{"compound": "(010) monoclinic BaScAuS₃ surface", "space_group": "P2₁/m, #11", "system": "3.9 Å thin film", "method": "PBEsol", "ionization energy [eV]": 5.31}
{"compound": "orthorhombic In₄Fe₃RuGa₄", "space_group": "Imm2, #44", "method": "r2SCAN", "remark": "doubtful: it includes the strain energy of another functional's geometry", "energy of mixing from InRuGa and InFeGa in the Cmcm structure [meV/atom]": 15.73}
{"compound": "L12 TaIr3", "space_group": "Pm-3m", "method": "rMS-RPBEl", "density of states within about 0.4 eV of the Fermi level [states/eV per atom]": 0.397}
{"compound": "monoclinic Nb₂Ni₇", "space_group": "C2/m, #12", "system": "vanadium on the Nb site, doped with 12.5% vanadium", "method": "HSE06", "remark": "doubtful: the cells may differ in a second way, such as a distortion that only some of them made, so their differences needn't come from the stated change", "density of states within about 0.4 eV of the Fermi level [states/eV per atom]": 0.491}
{"compound": "rhombohedral Ba₂AuN", "space_group": "R3̄m, #166", "method": "MACE-MPA-0+D3(BJ) (machine-learned potential)", "bulk modulus [GPa]": 41}
{"compound": "Pt₄S₂Se₃Te₃", "system": "two-dimensional structure", "method": "HSE06+D3(BJ)", "remark": "doubtful", "ionization energy [eV]": 4.52}
{"compound": "hexagonal BaPd₃Ga₂", "space_group": "P6/mmm, #191", "method": "r2SCAN+SOC", "density of states within about 0.4 eV of the Fermi level [states/eV per atom]": 0.299}
{"compound": "monoclinic Ag₂CdGeSe₂Te₂", "space_group": "C2, #5", "system": "Cu on the Ag site, substituted fraction x = 1/8", "method": "HISS+SOC", "computed widest gap near the Fermi level [eV]": 0.974, "computed gap between filled and empty levels [eV]": 0.974}
{"compound": "cubic Ca₃InO", "space_group": "Pm3̄m, #221", "system": "Na on the Ca site, doped with 16.7% sodium", "method": "LDA", "density of states within about 0.4 eV of the Fermi level [states/eV per atom]": 0.511}
{"compound": "tetragonal Cr₂CoB₂", "space_group": "P4/mbm, #127", "system": "neutral vacancy on the B sublattice, pure-element reservoirs, 40-atom supercell", "method": "r2SCAN", "formation energy [eV]": 1.91}
{"compound": "(001) monoclinic ordered Ga₀.₅Al₀.₅Cl₂ surface", "space_group": "P2₁/c, #14", "system": "9.4 Å thin film", "method": "PBEsol", "electron affinity [eV]": 2.66}
{"compound": "Ti2GeO6", "space_group": "P42/mnm", "system": "Bi substituting for Ti, 1 in 8", "method": "HSE06", "remark": "doubtful: a missing or small moment may come from starting with too little spin, or none", "computed widest gap near the Fermi level [eV]": 1.432, "computed gap between filled and empty levels [eV]": 0.000, "net spin moment of the cell [μB]": 0.000, "largest spin moment on one atom [μB]": 0.000}
{"compound": "Sc3AsTe2", "space_group": "C2/c", "method": "r2SCAN+rVV10+SOC", "density of states within about 0.4 eV of the Fermi level [states/eV per atom]": 0.541}
{"compound": "Au5Cu4Ga2", "space_group": "C2/m", "system": "(100) surface, 8.6 Å film", "method": "HSE06", "remark": "doubtful: it includes the strain energy of another functional's geometry", "surface energy [J/m2]": 1.14}
{"compound": "orthorhombic Zr₂Ir₃PtSi₄", "space_group": "C222, #21", "system": "Ti on the Zr site, substituted fraction x = 1/6", "method": "r2SCAN+D3(BJ)+SOC", "remark": "doubtful: it includes the strain energy of another functional's geometry", "substitution energy [eV]": 1.27}
{"compound": "CdSn2I6", "space_group": "C2/m", "system": "sheet, 1 layer", "method": "r2SCAN+D3(BJ)", "electron affinity [eV]": 3.66}
{"compound": "trigonal Nb₃MoCo₈", "space_group": "P3m1, #156", "method": "HSEsol", "density of states within about 0.4 eV of the Fermi level [states/eV per atom]": 0.554, "spin polarisation near the Fermi level [%]": -10.31, "largest spin moment on one atom [μB]": 2.162}
{"compound": "(101̄0) hexagonal MgCu₃Zn₂ surface", "space_group": "P6₃/mmc, #194", "system": "7.2 Å thin film", "method": "HSE06", "computed band gap [eV]": 0.00}
{"compound": "tetragonal FeRh₄AuGa₂", "space_group": "P4/mmm, #123", "system": "neutral antisite Fe on the Au sublattice, supercell size: 32 atoms", "method": "PBEsol", "density of states within about 0.4 eV of the Fermi level [states/eV per atom]": 0.709, "spin polarisation near the Fermi level [%]": -5.17, "net spin moment of the cell [μB]": 21.45, "largest spin moment on one atom [μB]": 3.224}
{"compound": "tetragonal BaAuIn₂Si", "space_group": "I4mm, #107", "method": "r2SCAN", "lattice constant a [Å]": 4.661, "lattice constant c [Å]": 11.62}
{"compound": "rhombohedral MgPt₂Zn₂Ga₂", "space_group": "R3̄m, #166", "system": "Ni on the Pt site, substituted fraction x = 1/8", "method": "HSE06", "density of states within about 0.4 eV of the Fermi level [states/eV per atom]": 0.217}
{"compound": "(100) orthorhombic InGa₃AlP₅ surface", "space_group": "Imm2, #44", "system": "3.9 Å thin film", "method": "HSE06", "remark": "doubtful: it includes the strain energy of another functional's geometry", "surface energy [J/m2]": 0.65}
{"compound": "(101̄0) hexagonal VCo₃Ni₃ surface", "space_group": "P6₃/m, #176", "system": "11.4 Å thin film", "method": "r2SCAN", "remark": "doubtful", "surface energy [J/m2]": 2.85}
{"compound": "CdTiO3", "space_group": "Pmc21", "system": "V substituting for Ti, 1 in 8", "method": "AK13", "net spin moment of the cell [μB]": 0.998, "largest spin moment on one atom [μB]": 1.033}